Simulation summary

1. Zr$_{2}$Pt$_{2}$N (0001) surface (space group P$\bar{3}$m1): DFT-r2SCAN WF 3.97 eV
2. NaCd3O4 (space group Pm-3m): DFT-r2SCAN ΔH$_{f}$ -1.18 eV atom⁻¹
3. Be7HgPo8 (space group C2): DFT-r2SCAN bulk modulus K 48 GPa
4. Tb$_{3}$AlBr$_{3}$ (space group Pm$\bar{3}$m): r2SCAN+rVV10 volume per atom 27.9 Å3/atom
5. Bi$_{4}$Mg$_{3}$Te$_{9}$ (space group C2/m): r2SCAN+rVV10 bulk modulus K 38 GPa
6. LaZnPO (101) surface (space group P4/nmm): DFT-r2SCAN surface formation energy 0.89 J m-2
7. Pb$_{2}$Bi$_{2}$Cu$_{2}$O$_{4}$TeSe (space group P4/nmm): r2SCAN+rVV10 magnetization M 0.00 μ_B/atom
8. W$_{3}$Si$_{4}$As$_{2}$ (001) surface (space group I4/mmm): r2SCAN+rVV10 WF 5.12 eV